We ran harmonic transition-state theory on optB88-vdW//rev-vdW-DF2 on the reaction Ru(cymene)(chd)* → Ru(cyclo[C(CH(CH2)(CH3))CHCHC(CH3)CHCH])(chd)* + H* on Ru(10-15) precovered with 5.9 O per nm² (1.69 nm² cell, chd: 1,3-cyclohexadiene, cymene: p-cymene) (remark: the same calculation in rev-vdW-DF2 missed its lab check on clean surfaces' barriers; the layer rearranges into a higher form than its reference, and a lower one may exist; an adsorbate's ring lies on the surface, and has nearly left its metal; an adsorbed state may be short-lived; it may split as it lands; the search may have missed a lower arrangement of the layer; may be too fast, as any rise to the separated fragments isn't counted) and found that its log10 of the forward rate coefficient in s⁻¹ at 200 °C is 6.4, its log10 of the forward rate coefficient in s⁻¹ at 300 °C is 7.5 and its log10 of the forward rate coefficient in s⁻¹ at 400 °C is 8.2.
We ran harmonic transition-state theory on r2SCAN+rVV10//rev-vdW-DF2 on the reaction Ir(C2H4)2(Cp)* → Ir(C2H4)2* + (Cp)* on Ir(111) precovered with 1.2 (Cp) per nm² (periodic surface cell of 1.61 square nanometres) (remark: the same calculation in rev-vdW-DF2 missed its lab check on clean surfaces' barriers; DFT didn't follow the whole path; may be too fast, as any rise to the separated fragments isn't counted) and found that its log10 of the forward rate coefficient in s⁻¹ at 200 °C is 3.8, its log10 of the forward rate coefficient in s⁻¹ at 300 °C is 5.2 and its log10 of the forward rate coefficient in s⁻¹ at 400 °C is 6.2.